DFT results

A surface Ge atom (bonded to 3 Ge, and to I of the adsorbate; 0.5 Å below the adsorbate-free surface's top heavy atom; one of 2 alike) beside reacted SiH2I2 (split into H2ISi (on Ge) and I (on Ge)) on bare Ge(100) p(2×2) surface with tilted dimers (coverage 0.78 per nm²) was studied in r²SCAN on r²SCAN+rVV10 geometries (remark: other products may be lower), where its Bader charge of Ge (ground state) equals 0.23 e, its Bader charge of Ge (with the core hole, counting its charge) equals -0.09 e and its range of the initial-state Ge 3d5/2 shifts over the like atoms (highest less lowest) equals 0.07 eV.
Within r2SCAN, a rhodium dopant on a silicon site (RhSi) in zinc-blende Si0.5Ge0.5 (an ordered alloy, charge -1, atom: Ge with 1 Rh at 2.36 Å and 3 Si at 2.42 to 2.43 Å, 2.4 Å from the defect) (remark: metastable, as the same atoms form a lower defect) is found to have a Bader charge of Ge (ground state) of 0.03 e and a change in the Bader charge of Ge (from the perfect crystal) of 0.38 e.
A zirconium dopant on a germanium site (ZrGe) in rutile GeO2 (charge 0, atom: Ge with 6 O at 1.86 to 1.92 Å, 2.9 Å from the defect) was studied in r2SCAN, where its Bader charge of Ge (ground state) equals 2.60 e and its change in the Bader charge of Ge (from the perfect crystal) equals 0.02 e.